{"formula": "an extra Al atom in amorphous HfSiO4", "case": "charge +3, mean over cells", "xc": "r2SCAN", "remark": "not checked against measurements; a learned potential made the glass", "barrier to diffuse 10 Å from its lowest-energy site [eV]": 3.09}
{"formula": "amorphous Sc2O3 with one added Li atom", "case": "+1 charge state, average over supercells", "xc": "HSE06 on r2SCAN geometries", "remark": "not checked against measurements; a learned potential made the glass", "barrier to diffuse 10 Å from its lowest-energy site [eV]": 1.32}